Simulation summary

orthorhombic Al$_{2}$Ga$_{4}$La (space group Immm) by r²SCAN → V$_{zz}$ at the La nucleus 1.10 ×10²¹ V/m², EFG asymmetry (La) 0.10, magnitude of C$_{Q}$(La) 5.46 MHz, highest La NQR frequency 1.17 MHz, V$_{zz}$ at the Al nucleus -3.11 ×10²¹ V/m², EFG asymmetry (Al) 0.32
Y5Sn2Bi2 (space group Cmce) by r2SCAN+rVV10 → V$_{zz}$ at the Sn nucleus 10.6 ×10²¹ V/m², EFG asymmetry (Sn) 0.06, V$_{zz}$ at the Bi nucleus -10.5 ×10²¹ V/m², EFG asymmetry (Bi) 0.67, magnitude of C$_{Q}$(Bi) 107 MHz, highest Bi NQR frequency 17.1 MHz
Tl-1212 Cu$_{2}$CaSr$_{2}$TlO$_{7}$ by r²SCAN → V$_{zz}$ at the Tl nucleus -52.0 ×10²¹ V/m², EFG asymmetry (Tl) 0.00, V$_{zz}$ at the Sr nucleus -3.83 ×10²¹ V/m², EFG asymmetry (Sr) 0.00, magnitude of C$_{Q}$(Sr) 28.3 MHz, highest Sr NQR frequency 4.71 MHz
hexagonal WMoNi$_2$P$_4$ (space group P$\bar{6}$m2) by r²SCAN → V$_{zz}$ at the Ni nucleus -2.03 ×10²¹ V/m², EFG asymmetry (Ni) 0.00, magnitude of C$_{Q}$(Ni) 7.93 MHz, highest Ni NQR frequency 3.97 MHz